First-principles data

baddeleyite (zirconium oxide), Y-on-Zr substitution adjacent to a Ti-on-Zr substitution (YZr–TiZr), charge 0, spin 1/2, about C1 symmetry, nucleus: O with 1 Ti at 1.86 Å, 1 Zr at 2.14 Å and 1 Y at 2.47 Å, 2.33 Å from the atom with the most spin / PBEsol on HSE06 geometries (remark: a lower, rearranged state exists) / isotropic hyperfine interaction with the oxygen-17 nucleus -19.3 MHz / ¹⁷O anisotropic hfi parameter (A∥ − a)/2 -34.2 MHz / ¹⁷O NQCC -3.32 MHz / spin density integrated over the atom's Voronoi cell 0.226 electrons
α-aluminium oxide (R-3c), Zn-on-Al substitution adjacent to a Zn-on-Al substitution (ZnAl–ZnAl), charge +1, spin 3/2, about C1 symmetry, nucleus: O with 2 Al at 1.87 to 1.95 Å and 2 Zn at 1.99 to 2.05 Å, with the most spin / PBEsol on HSE06 geometries (remark: the ground state is unsure) / isotropic hyperfine interaction with the oxygen-17 nucleus -4.28 MHz / ¹⁷O anisotropic hfi parameter (A∥ − a)/2 -14.3 MHz / ¹⁷O NQCC -5.78 MHz / spin density integrated over the atom's Voronoi cell 0.349 electrons